crystal & space group & system & theory & remark & calculated energy band gap [eV] \\
\hline
rhombohedral BiAt$_{3}$ & R-3 & - & HSE06+D3(BJ) & - & 2.34 \\
tetragonal MnFe$_{2}$Ga & P4/mmm & - & PBEsol+DMFT & not the ground state & 0.00 \\
trigonal In$_{4}$GaYN$_{6}$ & P3 & - & GGA-PBEsol & - & 0.72 \\
SnGeSi6 & I-4 & -1.2% biaxial strain in the (100) plane & HSE06 & - & 0.92 \\